Simulation summary

Al5O6(BO3) (Cmc21) was studied in r²SCAN, where its distance to the next valence band equals 0.04 eV. SrInIO6 (P-31c) was studied in r²SCAN, where its distance to the next valence band equals 0.00 eV. Tl2BaTiF8 (P2/m) was studied in r²SCAN, where its distance to the next valence band equals 0.64 eV. Within r2SCAN+rVV10, Ga2TeSe2 (Cc) is found to have a distance to the next valence band of 0.04 eV. Within r2SCAN+rVV10, triclinic C28H24N2O4S4 (P-1, No. 2) is found to have a distance to the next valence band of 0.87 eV. triclinic C25H28O4 (P1, No. 1) was studied in r2SCAN+rVV10, where its distance to the next valence band equals 0.07 eV. Within r²SCAN, scheelite-type sodium bismuth tungstate (I-4, No. 82) is found to have a distance to the next valence band of 0.79 eV. Within r²SCAN, rhombohedral calcium arsenate (R-3m, No. 166) is found to have a distance to the next valence band of 0.00 eV.